Calculated properties

According to r2SCAN meta-GGA, Th₂MoTc₂CoSi₄ (space group Ibam) has a density of 8.82 g/cm³, an energy above competing phases of 65 meV/atom, a cohesive energy of 5.96 eV/atom and a states at Fermi level of 0.71 per eV per atom.
At the r2SCAN meta-GGA level, FeGa (space group Pmna) shows a magnetic moment of 0.0 μB/atom.
According to HSE06 hybrid DFT, Li₂La₃AlTa₂O₁₂ (space group I4₁/acd) has a volume of 13 Å³/atom.
According to r2SCANh, TlCu16B15S32 (space group P-4) has a volume of 15 Å³/atom.
According to DFT (PBEsol), HfGe₂O₆ (space group P3̄1m) has a bulk modulus of 231 GPa.
At the r2SCAN+rVV10 level, NiPd7In2Al2 (space group Pm) shows a shear modulus of 49 GPa and a Young's modulus of 133 GPa.
At the HSE06 hybrid DFT level, Rb2PdGeO4 (space group P42/n) shows a calculated least direct gap of 1.86 eV and a calculated band gap with spin-orbit coupling of 1.85 eV.
According to the study of a defect (r2SCAN, along one configuration coordinate), Si_P in Ca₃Al₂P₄ (space group C2/c) has a room-temperature width of the acceptor's emission band of 0.33 eV and a defect's Huang-Rhys factor of 11.5.
At the r2SCAN meta-GGA level, neutral V_Ca in Ca₂Ir₂In (space group C2/c) shows a change of the net moment by a vacancy of 2.35 μB.
According to r2SCAN+rVV10, Na₄P₂Se₆ (space group C2/m) has a volume of 25 Å³/atom.
At the r2SCAN meta-GGA level, LiIr₂Sn₂Ge₂ (space group Cmce) shows a bulk modulus of 135 GPa.
According to HSE06 hybrid DFT, PbTi₃O₇ (space group P2₁/m) has a formation energy of -2.8 eV/atom.
At the r2SCAN meta-GGA level, RbCdAs (space group P2₁3) shows a volume of 32 Å³/atom.
At the r2SCAN meta-GGA level, GaAlP₂ (space group Pmc2₁) shows a formation energy of -0.6 eV/atom.
According to HSEsol, Mg₄Zn₂As₃N₉ (space group Cmc2₁) has a magnetic moment of 0.0 μB/atom.
According to r2SCAN meta-GGA, TbNi₂Ge₂ (space group I4/mmm) (remark: 4f moments left out) has a magnetic moment of 0.0 μB/atom.
According to r2SCAN+rVV10, CsPrTeBr₂ (space group Pnma) has a density of 4.80 g/cm³ and an energy above competing phases of 32 meV/atom.
According to r2SCAN meta-GGA, Ge₃Si₉N₁₆ (space group P6̄) has a magnetic moment of 0.0 μB/atom.
According to r2SCAN meta-GGA, Mo₃MnSi₈ (space group C2/m) has a volume of 13 Å³/atom.
According to r2SCAN+rVV10, ThOs4Sb12 (space group Im-3) has a volume of 24 Å³/atom.
At the r2SCAN+rVV10 level, RaSnAs₂ (space group I4/mcm) shows a bulk modulus of 43 GPa.
According to HSE06 hybrid DFT, LiNiAlBr₆ (space group P312) has a calculated band gap of 3.6 eV.
According to PET-MAD, the (31-1) surface of Mn2Pt2Cu3 (space group C2/m) has an adsorption energy of whole H2 by a learned potential, which relaxed the structures of -0.82 eV.
At the HSE06 hybrid DFT level, zircon-type TaBO₄ shows a static dielectric constant of 14.